First-principles data

## Rb₃La₃S₃Te₂Se [#8]
HISS results
calculated bandgap: 2.90 eV

## SrPdAg₄ [#187], lattice fixed to that of SrPdCu₄
optB88-vdW results
calculated bandgap: 0.00 eV

## Na₂AlH₅ [#123]
evGW0@PBEsol results
calculated bandgap: 4.53 eV

## La2RhPd [P4/mmm]
HSE12s results
calculated bandgap: 0.00 eV

## Ag₄Se₃ [#141]
r2SCAN+D3(BJ) results
calculated bandgap: 0.00 eV

## BaPtZn2Sn [I4mm]
MS0 results
calculated bandgap: 0.00 eV

## ScNaS2 [R-3m]
optB86b-vdW results
calculated bandgap: 1.23 eV

## Y₃SiC [#221], lattice fixed to that of Sc₃SiC
HSE06 results
calculated bandgap: 0.00 eV

## GaAl₃PAs₃ [#8], (010) plane strained biaxially by -1.5%, remaining dimensions unchanged
HSE06 results
calculated bandgap: 2.00 eV

## AgBS2 [Cc], at 4 GPa
TASK results
calculated bandgap: 1.54 eV

## In₂Al₂AsSb₃ [#25]
GW (G0W0@PBEsol) results
calculated bandgap: 0.82 eV

## Hf5Pt3 [P-4m2], +1% uniaxial strain along [001]
r2SCAN results
calculated bandgap: 0.00 eV